Simulation summary

At the r²SCAN level, LaRh6Ge3Sb (space group #187) shows an average interband ε₂ between 800 and 2500 nm of 31.
At the r2SCAN+rVV10 level, Pb2HgCl6 (space group #58) shows an energy above hull (E_hull) of 74 meV per atom, an E_coh of 2.83 eV per atom, a density of 5.01 g/cm^3 and a spin-orbit-corrected formation energy per atom of -1.109 eV per atom.
At the r2SCAN+U level, VOF (space group #31) shows a mean Bader atomic volume of vanadium of 8.2 Å3, a mean Bader atomic volume of oxygen of 12.8 Å3 and a mean Bader atomic volume of fluorine of 12.0 Å3.
According to r²SCAN, LaRuIn (space group Pnma) has a mean atoms-in-molecules (AIM) charge on La of 1.26 e, a mean atoms-in-molecules (AIM) charge on Ru of -1.21 e and a mean atoms-in-molecules (AIM) charge on In of -0.05 e.
According to r²SCAN, V6NiIr (space group Pm-3) has an optical dielectric constant (real part, 633 nm) of -10 and an optical dielectric constant (imaginary part, 633 nm) of 37.
At the r²SCAN level, NaLaCr2O8 (space group #119) shows a me* of 1.40 mₑ.
At the r2SCAN+rVV10 level, Rb2AgBr3Cl (space group #38) shows a distance between the nearest silver and chlorine atoms of 2.46 angstrom, a distance between the nearest silver and bromine atoms of 2.56 angstrom and a distance between the nearest rubidium and chlorine atoms of 3.32 angstrom.
According to HSE06, Cs2KTbF6 (space group #87) (remark: 4f levels left out) has a calculated minimum direct band gap of 8.77 eV.